Calculated properties

Q: What does r2SCAN meta-GGA give for Hf at the Σ9 (221)[1-10] symmetric tilt grain boundary in bcc Mo (substituting for Mo 3.8 Å from the boundary plane, one solute atom per 0.89 nm²) (remark: this method missed its lab check)?
A: The segregation energy from substitutional solution in bulk molybdenum (negative when the solute is bound) is -0.05 eV.

Task: estimate the HSE06 on r2SCAN geometries result for an In atom (bonded to 5 O; 2.32 Å from the defect) at an O vacancy (charge +2; the missing O was bonded to 2 In and 1 Zn; nearest metals In at 2.1 Å, Zn at 2.2 Å, In at 2.3 Å, Zn at 2.6 Å and Zn at 3.2 Å) in a-InZnO (In:Zn = 1:2) (remark: such values missed their lab check, which had only other elements; a learned potential made the glass).
Answer: ¹¹⁵In NQCC (C_Q) -324 MHz